First-principles data

the Σ59 (7-13)[11-2] symmetric tilt grain boundary in rock-salt TiC was studied in r2SCAN + Landauer transport (remark: this method missed its lab check on pure metals' clean boundaries), where its area-specific resistance equals 24.5 fΩ m², its mean electron reflectance equals 88.7 % and its Landauer conductance per unit area equals 0.03623 ×10¹⁵ S/m².